Computed values

CuI₂Br (space group P2₁/m, no. 11) by TM -> average volume per atom 30.5 Å³ per atom
PtHg (space group P4/mmm) by HSE06 (remark: doubtful: it includes the strain energy of another functional's geometry) -> enthalpy of formation -0.14 eV per atom
K₂SiAs₂ (space group Ibam, no. 72), Al_Si, 1 out of 10 by HSE06 -> calculated max. energy gap near E_F 1.719 eV, calculated E_LUMO − E_HOMO 0.000 eV
Sr8AuAs5 (space group I-4) by r2SCAN -> unit cell dimension a 9.520 Å, lattice constant c 9.440 Å
Pd₈Au₂Te (space group C2/m, no. 12) by OFR2 -> calculated energy gap 0.00 eV
ScAl₂N₃ (space group I4̄m2, no. 119), Fe_Al, 1 out of 10 by HSE06 -> calculated max. energy gap near E_F 2.915 eV, calculated E_LUMO − E_HOMO 2.915 eV, cell spin magnetic moment 5 μB, highest spin moment of any atom 3.858 μB
La₄AsTe₃ (space group R3̄m, no. 166), (101̄0) surface plane, 5.1 Å thick film by rev-vdW-DF2 -> DOS within ~0.2 eV of E_F 0.550 states/eV per atom
HfCu₂In, (110)-cut slab, around 9 angstroms thick, outermost copper swapped out for cobalt by r2SCAN (remark: doubtful) -> E_vac − E_F 4.17 eV
ScHCl (space group R3̄m, no. 166), Bi_Sc, 1 out of 8 by SG4 -> DOS within ~0.4 eV of E_F 0.192 states/eV per atom
Ni₃Fe (space group Cm, no. 8), Vac_Ni⁰ (site 2 of 4), periodic cell with 32 atoms by HSE06 -> cell spin magnetic moment 44.33 μB, highest spin moment of any atom 3.396 μB
Ca3AlO (space group Pm-3m), Ta substituting for Ca, 1 in 24 by PBEsol (remark: doubtful) -> DOS within ~0.4 eV of E_F 0.473 states/eV per atom
BaMg₂Si₂ (space group I4/mmm, no. 139) by r2SCAN -> DOS within ~0.2 eV of E_F 0.170 states/eV per atom